Computed values

Q: What does CHGNet 0.3.0 (machine-learned potential) give for the Zr-Ti-Zn compound Zr3TiZn8 (#160) (uniaxial [0001] strain of +0.75%)?
A: The V/N is 16.6 Å^3/atom.

Task: estimate the DFT (PBEsol) result for hexagonal close-packed zirconium (under an applied pressure of 8 GPa).
Answer: dilatation ΔV/V -7.112 %

Q: What does SevenNet-0 (machine-learned potential) give for NbW2 (I4/mmm)?
A: The K0 is 258 GPa.

Task: estimate the DFT (PBEsol) result for spinel magnesium indate (#227).
Answer: V/N 12.8 Å^3/atom

Q: What does DFT (PBEsol) give for the Mo-Cr-Bi compound MoCrBi4 (#5)?
A: The density of states N(E) averaged over approximately EF ± 0.4 eV is 0.826 states/eV per atom and the highest spin magnetic moment among all atomic sites is 3.044 μB.

Task: estimate the PBE+D3 result for delafossite AuAlO2 (#166).
Answer: E_form -1.67 eV/atom

Q: What does DFT (PBE) give for the cobalt aluminum silicide Co4Al13Si4 (#216)?
A: The V/N is 14.8 Å^3/atom.

Q: What does rev-vdW-DF2 give for the molybdenum rhenium sulfide Mo3ReS8 (#187)?
A: The computed electronic band gap is 0.00 eV.

Experimentally, SiC (3C, F-43m) has a smallest direct gap of 6.0 eV (298 K).
Task: estimate the GFN1-xTB (tight binding) result for 6H-SiC (P63mc) (started as P63mc).
Answer: computed direct gap Eg,dir 2.961 eV

Q: What does DFT (PBEsol) give for Mg2Zn3O5 (Imm2) (+1% biaxial strain in the (010) plane)?
A: The effective mass of electrons is 0.23 mₑ.

Task: estimate the GFN1-xTB (tight binding) result for In3PAs2 (P3m1).
Answer: modulus of rigidity (Hill average) 15.93 GPa, Young's modulus (Voigt–Reuss–Hill average) 43.75 GPa, c11 81.61 GPa, c12 48.22 GPa, c13 41.68 GPa and c33 91.19 GPa

Task: estimate the DFT (PBEsol) result for yttrium orthocobaltite (#167).
Answer: ρ_calc 6.517 g/cm3, average nearest-neighbor distance 1.961 Å, length of lattice vector a 5.337 Å, lattice parameter c 12.14 Å and mean bond length between the Y site and its 9 nearest neighbours 2.456 Å